According to PET-OMAD-S (machine-learned potential), the neutral yttrium self-interstitial (Y_i) in YIn3N4 (Pm-3m, cubic) (32-atom simulation cell, with respect to the elemental phases) has a formation energy of 2.6 eV.

At the r²SCAN level, Si substituting for Ga (site 2 of 4) in Ga4Al2P3Sb3 (P3m1) (1 in 12) shows a lattice constant a of 4.120 Å, a lattice constant c of 20.07 Å, a mean distance from the doped site to its 4 nearest neighbours of 2.489 Å and a change in volume per atom of 0.125 %.